Calculated properties

| Formula | Symmetry | Case | Functional | Mean distance to the nearest neighbour [Å] | Distance between the film's outermost nuclei [Å] | Shortest distance between two atoms [Å] |
|---|---|---|---|---|---|---|
| Co5Si | P4/mmm | (101) face, slab thickness = 5.0 Å | GGA-PBEsol | 2.289 | 3.943 | 2.235 |